[r2SCAN+rVV10] Rb2Se2S [Cmc21], (101) surface: surface energy = 0.31 J m⁻²
[r2SCAN+rVV10] LaCoSb2 [P4/nmm], (001) surface: surface energy = 1.05 J m⁻²
[r2SCAN] SnMg₇Ag₁₆Ge₈O₃₂ (123) surface [I4̄] (remark: perhaps lowered by a distortion): surface energy = 0.85 J m⁻²
[r2SCAN+rVV10] Tl4Nb4O13 [Pmma], (111) surface (remark: perhaps lowered by a distortion): surface energy = 0.93 J m⁻²
[PBEsol] Zr4GaC2 [Cmcm], (131) surface: surface energy = 2.14 J m⁻²
[r2SCAN] Mo₄W₄V₃ (310) surface [C2/m]: surface energy = 3.45 J m⁻²
[r2SCAN+rVV10] PdGa15Ge4Sb8Te4 [Cm], (110) surface: surface energy = 0.77 J m⁻²
[r2SCAN+rVV10] GeIr₂O₆ (001) surface [C2/m]: surface energy = 1.01 J m⁻²
[r2SCAN] CrZn₁₁Cd₄Se₁₆ (011) surface [I222]: surface energy = 0.40 J m⁻²
[r2SCAN] Au₂SrO₄ (101) surface [I4₁/a] (remark: may be polar): surface energy = 1.54 J m⁻²
[r2SCAN+rVV10] GaInN₂ (111) surface [I4̄2d] (remark: may be polar): surface energy = 2.38 J m⁻²
[r2SCAN] SnTi₇O₁₆ (012) surface [P1]: surface energy = 1.02 J m⁻²
[r2SCAN] ZnBiO₃ (011̄5) surface [R3]: surface energy = 0.48 J m⁻²
[r2SCAN] Sn₇GaBe₈As₁₆ (100) surface [I4̄]: surface energy = 0.84 J m⁻²
[PBEsol] GaNb₂C MAX phase (202̄1) surface: surface energy = 2.35 J m⁻²
[r2SCAN] HoPr₂Si₂ (111) surface [P4/mbm]: surface energy = 1.25 J m⁻²
[r2SCAN] W₇HfRh₁₆O₄₈ (010) surface [Fmmm]: surface energy = 1.23 J m⁻²
[r2SCAN] In₂AgNa₂ (112̄0) surface [R3̄m]: surface energy = 0.34 J m⁻²
[r2SCAN] CoLa₂O₄ (112) surface [P4₂/ncm]: surface energy = 0.96 J m⁻²
[r2SCAN+rVV10] SiBr₂Cl₂ (312̄) surface [C2/c]: surface energy = 0.10 J m⁻²
[r2SCAN] Zn₂Zr₄O (100) surface [Fd3̄m]: surface energy = 1.85 J m⁻²
[r2SCAN] Co₃Fe₂Ge (100) surface [Immm]: surface energy = 2.23 J m⁻²
[r2SCAN] In₂HgO₄ (100) surface [Fd3̄m] (remark: may be polar): surface energy = 1.16 J m⁻²
[r2SCAN] Pb₂TeO₅ (101̄) surface [C2/c]: surface energy = 0.46 J m⁻²